DFT results

PBEsol + Boltzmann transport with a constant mean free path run on Mo, r²SCAN geometry (remark: not checked against measurements) finished: transverse orbital magnetoresistance ratio averaged over three axes for field times mean free path of 100 T nm = 0.67 %, transverse orbital magnetoresistance ratio averaged over three axes for field times mean free path of 1000 T nm = 26 %, orbital LMR at B × MFP = 100 T nm (mean of three axes) = 0.060 %, orbital LMR at B × MFP = 1000 T nm (mean of three axes) = 1.5 %
r²SCAN + SOC + Boltzmann transport with a constant mean free path run on SnAgSc in P-62m, r²SCAN geometry (remark: not checked against measurements) finished: transverse orbital magnetoresistance ratio averaged over three axes for field times mean free path of 100 T nm = 1.4 %, transverse orbital magnetoresistance ratio averaged over three axes for field times mean free path of 1000 T nm = 69 %, orbital LMR at B × MFP = 100 T nm (mean of three axes) = 0.45 %, orbital LMR at B × MFP = 1000 T nm (mean of three axes) = 12 %
r²SCAN + SOC + Boltzmann transport with a constant mean free path run on Cu3AsS4 in P-43m, r²SCAN geometry (remark: not checked against measurements) finished: transverse orbital magnetoresistance ratio averaged over three axes for field times mean free path of 100 T nm = 1.5 %, transverse orbital magnetoresistance ratio averaged over three axes for field times mean free path of 1000 T nm = 54 %, orbital LMR at B × MFP = 100 T nm (mean of three axes) = 1.3 %, orbital LMR at B × MFP = 1000 T nm (mean of three axes) = 26 %
r²SCAN + SOC + Boltzmann transport with a constant mean free path run on Sn3Ti2 in Cmce, structure optimized with r2SCAN, axes chosen so that b > c > a (remark: not checked against measurements) finished: transverse orbital magnetoresistance ratio averaged over three axes for field times mean free path of 100 T nm = 3.1 %, transverse orbital magnetoresistance ratio averaged over three axes for field times mean free path of 1000 T nm = 82 %, orbital LMR at B × MFP = 100 T nm (mean of three axes) = 1.6 %, orbital LMR at B × MFP = 1000 T nm (mean of three axes) = 29 %
LAK + Boltzmann transport with a constant mean free path run on Pd3Ti2 in Cmcm, r²SCAN geometry, cell setting with c < b < a (remark: not checked against measurements) finished: transverse orbital magnetoresistance ratio averaged over three axes for field times mean free path of 100 T nm = 3.3 %, transverse orbital magnetoresistance ratio averaged over three axes for field times mean free path of 1000 T nm = 75 %, orbital LMR at B × MFP = 100 T nm (mean of three axes) = 1.8 %, orbital LMR at B × MFP = 1000 T nm (mean of three axes) = 29 %
HSE06 + Boltzmann transport with a constant mean free path run on AlY3C3 in Pmma, after r2SCAN structural relaxation, unit cell with b < a < c (remark: not checked against measurements; without dispersion, so weakly bound layers or chains may lie too far apart) finished: transverse orbital magnetoresistance ratio averaged over three axes for field times mean free path of 100 T nm = 0.73 %, transverse orbital magnetoresistance ratio averaged over three axes for field times mean free path of 1000 T nm = 33 %, orbital LMR at B × MFP = 100 T nm (mean of three axes) = 0.25 %, orbital LMR at B × MFP = 1000 T nm (mean of three axes) = 5.9 %
r²SCAN + Boltzmann transport with a constant mean free path run on hexagonal ZrBaSe3 in P63/mmc, r²SCAN geometry (remark: not checked against measurements; without dispersion, so weakly bound layers or chains may lie too far apart; its Fermi surface is small, so slight doping could change this greatly; it has a gap, or nearly one, in some functional, so may be no metal) finished: transverse orbital magnetoresistance ratio averaged over three axes for field times mean free path of 100 T nm = 4.8 %, transverse orbital magnetoresistance ratio averaged over three axes for field times mean free path of 1000 T nm = 260 %, orbital LMR at B × MFP = 100 T nm (mean of three axes) = 0.44 %, orbital LMR at B × MFP = 1000 T nm (mean of three axes) = 2.1 %
HSE06 + Boltzmann transport with a constant mean free path run on Sn2Cu2Sr in C2/m, r2SCAN-optimized geometry with lattice parameters b < c < a (remark: not checked against measurements) finished: transverse orbital magnetoresistance ratio averaged over three axes for field times mean free path of 100 T nm = 1.2 %, transverse orbital magnetoresistance ratio averaged over three axes for field times mean free path of 1000 T nm = 35 %, orbital LMR at B × MFP = 100 T nm (mean of three axes) = 0.51 %, orbital LMR at B × MFP = 1000 T nm (mean of three axes) = 14 %
LAK + Boltzmann transport with a constant mean free path run on AuTi3H3 in Pm-3n, r²SCAN geometry (remark: not checked against measurements) finished: transverse orbital magnetoresistance ratio averaged over three axes for field times mean free path of 100 T nm = 1.3 %, transverse orbital magnetoresistance ratio averaged over three axes for field times mean free path of 1000 T nm = 37 %, orbital LMR at B × MFP = 100 T nm (mean of three axes) = 0.26 %, orbital LMR at B × MFP = 1000 T nm (mean of three axes) = 2.8 %
LAK + Boltzmann transport with a constant mean free path run on YB12 in Fm-3m, r²SCAN geometry (remark: not checked against measurements) finished: transverse orbital magnetoresistance ratio averaged over three axes for field times mean free path of 100 T nm = 0.31 %, transverse orbital magnetoresistance ratio averaged over three axes for field times mean free path of 1000 T nm = 14 %, orbital LMR at B × MFP = 100 T nm (mean of three axes) = 0.16 %, orbital LMR at B × MFP = 1000 T nm (mean of three axes) = 5.5 %
r²SCAN + Boltzmann transport with a constant mean free path run on Y5Si3H in P63/mcm, r²SCAN geometry (remark: not checked against measurements; a lower, magnetic state may exist) finished: transverse orbital magnetoresistance ratio averaged over three axes for field times mean free path of 100 T nm = 2.4 %, transverse orbital magnetoresistance ratio averaged over three axes for field times mean free path of 1000 T nm = 67 %, orbital LMR at B × MFP = 100 T nm (mean of three axes) = 0.63 %, orbital LMR at B × MFP = 1000 T nm (mean of three axes) = 15 %
PBEsol + Boltzmann transport with a constant mean free path run on Pd3As in I-4, r²SCAN geometry (remark: not checked against measurements) finished: transverse orbital magnetoresistance ratio averaged over three axes for field times mean free path of 100 T nm = 3.1 %, transverse orbital magnetoresistance ratio averaged over three axes for field times mean free path of 1000 T nm = 88 %, orbital LMR at B × MFP = 100 T nm (mean of three axes) = 1.1 %, orbital LMR at B × MFP = 1000 T nm (mean of three axes) = 26 %
LAK + Boltzmann transport with a constant mean free path run on Bi3Sr4 in I-43d, r²SCAN geometry (remark: not checked against measurements; without dispersion, so weakly bound layers or chains may lie too far apart) finished: transverse orbital magnetoresistance ratio averaged over three axes for field times mean free path of 100 T nm = 0.74 %, transverse orbital magnetoresistance ratio averaged over three axes for field times mean free path of 1000 T nm = 13 %, orbital LMR at B × MFP = 100 T nm (mean of three axes) = 0.72 %, orbital LMR at B × MFP = 1000 T nm (mean of three axes) = 7.5 %
PBEsol + Boltzmann transport with a constant mean free path run on Be12Ta in I4/mmm, r²SCAN geometry (remark: not checked against measurements) finished: transverse orbital magnetoresistance ratio averaged over three axes for field times mean free path of 100 T nm = 2.5 %, transverse orbital magnetoresistance ratio averaged over three axes for field times mean free path of 1000 T nm = 48 %, orbital LMR at B × MFP = 100 T nm (mean of three axes) = 1.2 %, orbital LMR at B × MFP = 1000 T nm (mean of three axes) = 27 %
r²SCAN + Boltzmann transport with a constant mean free path run on GaCuHf in P63/mmc, r²SCAN geometry (remark: not checked against measurements; the lattice has imaginary phonons at 295 K in one or more functionals) finished: transverse orbital magnetoresistance ratio averaged over three axes for field times mean free path of 100 T nm = 1.7 %, transverse orbital magnetoresistance ratio averaged over three axes for field times mean free path of 1000 T nm = 36 %, orbital LMR at B × MFP = 100 T nm (mean of three axes) = 1.0 %, orbital LMR at B × MFP = 1000 T nm (mean of three axes) = 17 %
PBEsol + Boltzmann transport with a constant mean free path run on ZrOsSi in Pnma, r2SCAN structure, axes b < a < c (remark: not checked against measurements; it has a gap, or nearly one, in some functional, so may be no metal) finished: transverse orbital magnetoresistance ratio averaged over three axes for field times mean free path of 100 T nm = 2.2 %, transverse orbital magnetoresistance ratio averaged over three axes for field times mean free path of 1000 T nm = 100 %, orbital LMR at B × MFP = 100 T nm (mean of three axes) = 0.46 %, orbital LMR at B × MFP = 1000 T nm (mean of three axes) = 9.5 %